Q: What does r2SCAN+rVV10 give for SrZn2Al4 (Cmmm, orthorhombic)?
A: The average volume per atom is 19 A^3/atom.

Q: What does HSE06 hybrid DFT give for CaTm2O4 (Fd-3m, cubic)?
A: The average volume per atom is 15 A^3/atom.

Q: What does r2SCAN meta-GGA give for Sc2ZrTe4 (C2/m, monoclinic)?
A: The average volume per atom is 29 A^3/atom.

Task: estimate the r2SCAN meta-GGA result for Ta3Al2C (P4_132, cubic).
Answer: average volume per atom 15 A^3/atom